DFT results

## Cs2TlCa2Cl7 in I4/mmm
r2SCAN shifted to the HSE06 gap + spin-orbit coupling results
refractive index at long wavelengths: 1.69
electronic permittivity: 2.87
refractive index at 589 nm: 1.72
birefringence at long wavelengths: 0.004
birefringence at 589 nm: 0.004
Abbe number: 36

## orthorhombic MgFe2F6 in Pnnm
r2SCAN+U shifted to the HSE06 gap results
refractive index at long wavelengths: 1.47
electronic permittivity: 2.15
refractive index at 589 nm: 1.48
birefringence at long wavelengths: 0.023
birefringence at 589 nm: 0.024
Abbe number: 72

## K3SmNb2O8 in P-3m1
r2SCAN shifted to the HSE06 gap results
refractive index at long wavelengths: 1.77
electronic permittivity: 3.14
refractive index at 589 nm: 1.80
birefringence at long wavelengths: 0.073
birefringence at 589 nm: 0.077
Abbe number: 39

## tetragonal InBr in I41/amd
r2SCAN+rVV10 shifted to the HSE06 gap results
refractive index at long wavelengths: 2.70
electronic permittivity: 7.31
refractive index at 589 nm: 3.23
birefringence at long wavelengths: 0.021
birefringence at 589 nm: 0.170
onset of direct absorption at 1 per μm: 1.86 eV
expt.: InBr (Cmcm): electronic permittivity 6.5

## monoclinic Cu3POSe3 in Cm
r2SCAN shifted to the HSE06 gap results
refractive index at long wavelengths: 2.83
electronic permittivity: 7.99
refractive index at 589 nm: 3.22
birefringence at long wavelengths: 0.298
birefringence at 589 nm: 0.247
onset of direct absorption at 1 per μm: 1.69 eV

## CsCuCdS2 in Cmme
r2SCAN+rVV10 shifted to the HSE06 gap results
refractive index at long wavelengths: 2.16
electronic permittivity: 4.66
refractive index at 589 nm: 2.25
birefringence at long wavelengths: 0.049
birefringence at 589 nm: 0.058
Abbe number: 17

## monoclinic HgNpO2(TeO3)2 in C2/m
r2SCAN+rVV10 shifted to the HSE06 gap results
refractive index at long wavelengths: 2.01
electronic permittivity: 4.06
refractive index at 589 nm: 2.06
birefringence at long wavelengths: 0.095
birefringence at 589 nm: 0.094
Abbe number: 33

## monoclinic CaBi4S7 in Cm
r2SCAN+rVV10 shifted to the HSE06 gap results
refractive index at long wavelengths: 3.18
electronic permittivity: 10.1
refractive index at 589 nm: 3.79
birefringence at long wavelengths: 0.259
birefringence at 589 nm: 0.544
onset of direct absorption at 1 per μm: 1.88 eV

## BaSnF6 in Cmme
r2SCAN shifted to the HSE06 gap results
refractive index at long wavelengths: 1.52
electronic permittivity: 2.32
refractive index at 589 nm: 1.53
birefringence at long wavelengths: 0.012
birefringence at 589 nm: 0.012
Abbe number: 80

## BaMg2Bi2 in P-3m1
r2SCAN shifted to the HSE06 gap + spin-orbit coupling results
refractive index at long wavelengths: 3.45
electronic permittivity: 11.9
refractive index at 589 nm: 4.05
birefringence at long wavelengths: 0.056
birefringence at 589 nm: 0.494
onset of direct absorption at 1 per μm: 0.83 eV

## orthorhombic Cs2AlBS4 in Fddd
r2SCAN+rVV10 shifted to the HSE06 gap results
refractive index at long wavelengths: 1.93
electronic permittivity: 3.74
refractive index at 589 nm: 1.98
birefringence at long wavelengths: 0.101
birefringence at 589 nm: 0.112
Abbe number: 29

## ZnBeS2 in R3m
r2SCAN shifted to the HSE06 gap results
refractive index at long wavelengths: 2.26
electronic permittivity: 5.09
refractive index at 589 nm: 2.32
birefringence at long wavelengths: 0.032
birefringence at 589 nm: 0.036
Abbe number: 27

## triclinic CaY2MoO6 in P1
r2SCAN+U shifted to the HSE06 gap results
refractive index at long wavelengths: 2.05
electronic permittivity: 4.21
refractive index at 589 nm: 2.14
birefringence at long wavelengths: 0.097
birefringence at 589 nm: 0.145
onset of direct absorption at 1 per μm: 2.18 eV

## trigonal Cs4Cu6S5 in P31m
r2SCAN+rVV10 shifted to the HSE06 gap results
refractive index at long wavelengths: 2.03
electronic permittivity: 4.11
refractive index at 589 nm: 2.15
birefringence at long wavelengths: 0.123
birefringence at 589 nm: 0.192
Abbe number: 9.9

## monoclinic KMn(SO4)2 in C2/m
r2SCAN+U shifted to the HSE06 gap results
refractive index at long wavelengths: 1.68
electronic permittivity: 2.84
refractive index at 589 nm: 1.73
birefringence at long wavelengths: 0.160
birefringence at 589 nm: 0.213
Abbe number: 15

## Lu2O2(CO3) in Fmm2
r2SCAN shifted to the HSE06 gap results
refractive index at long wavelengths: 1.87
electronic permittivity: 3.49
refractive index at 589 nm: 1.89
birefringence at long wavelengths: 0.095
birefringence at 589 nm: 0.100
Abbe number: 57